Simulation summary

r2SCAN run on Cd3S2Te (Fdd2), I(Te), substitution level 1/4 finished: a-axis length = 8.697 Å, length of lattice vector b = 26.12 Å, c = 12.23 Å, average of the 4 shortest interatomic distances from the doping site = 3.051 Å, change in average atomic volume = 2.219 %
r2SCAN run on SrPdAu4 (P-6m2) finished: a-axis length = 5.610 Å, c = 4.555 Å
r2SCAN run on A15 Mo3Si, Nb(Si), 25% Nb substitution finished: a-axis length = 4.941 Å, average of the 12 shortest interatomic distances from the doping site = 2.821 Å, change in average atomic volume = 3.630 %
r2SCAN run on Cd2HgZn3S6 (P3m1), Sb(S) (next to 1 Hg and 3 Zn), substitution level 1/18 finished: a-axis length = 3.992 Å, c = 19.92 Å, average of the 4 shortest interatomic distances from the doping site = 2.612 Å, change in average atomic volume = 2.071 %
r2SCAN run on Ta3Nb4CN6 (P3m1), As(N) (site 1 of 6), 16.7% As substitution finished: a-axis length = 3.007 Å, c = 20.99 Å, average of the 6 shortest interatomic distances from the doping site = 2.574 Å, change in average atomic volume = 7.628 %
PBEsol run on YUO4 (I41/amd) finished: a-axis length = 5.297 Å, c = 10.56 Å
r2SCAN run on La26As13Te12Br (R3) finished: a-axis length = 15.76 Å, c = 23.29 Å
PBEsol run on SnGe6S3Te4 (Cm) finished: a-axis length = 7.190 Å, length of lattice vector b = 27.22 Å, c = 4.215 Å
r2SCAN run on Sr2Pd3AlSi4 (C222), Ag substituting for Pd (5-fold site), 1 in 9 finished: a-axis length = 5.966 Å, length of lattice vector b = 5.974 Å, c = 10.57 Å, average of the 5 shortest interatomic distances from the doping site = 2.610 Å, change in average atomic volume = 1.001 %
r2SCAN run on SrZrTeO6 (P312) finished: a-axis length = 5.416 Å, c = 5.275 Å
HSE06 run on Na2InGaSe4 (I-4) finished: a-axis length = 6.644 Å, c = 10.44 Å, ρ = 3.937 g cm⁻³, avg. NN distance r_NN = 2.558 Å, minimum nearest-neighbour distance = 2.415 Å
r2SCAN run on Lu2Ni2In (P4/mbm), Ga(In), substitution level 1/6 finished: a-axis length = 7.217 Å, c = 3.527 Å, average of the 14 shortest interatomic distances from the doping site = 3.120 Å, change in average atomic volume = -1.029 %